At the GW (G0W0 from r2SCAN) level, Mg3BeZn2S6 (Cm, no. 8) shows a computed smallest direct gap of 4.821 eV.